With r2SCAN on HSE06 geometries, we obtain for a missing yttrium atom (v<sub>Y</sub>) in bixbyite Y<sub>2</sub>O<sub>3</sub> (charge +2, spin 3/2, on the Y site with 6 O at a mean 2.28 Å, about C2 symmetry, nucleus: Y with 6 O at 2.20 to 2.40 Å, 2.4 Å from the atom with the most spin, mean of 2 alike) (remark: the state is in doubt; the ground state is unsure; the isotropic part lacks core polarization) an isotropic part of the ⁸⁹Y hyperfine tensor of 1.33 MHz and an anisotropic ⁸⁹Y hyperfine parameter b (A∥ = a + 2b) of -0.24 MHz.
With DD-PBE0 on HSE06 geometries, we obtain for Y on In's site in bixbyite In2O3 (Ia-3) (charge +1, spin 1/2, on the In site with 6 O at a mean 2.19 Å, about C2 symmetry, nucleus: Y with 6 O at 2.19 to 2.30 Å, part of the defect, 3.69 Å from the atom with the most spin) (remark: the isotropic part lacks core polarization) an isotropic part of the ⁸⁹Y hyperfine tensor of 0.09 MHz and an anisotropic ⁸⁹Y hyperfine parameter b (A∥ = a + 2b) of 0.06 MHz.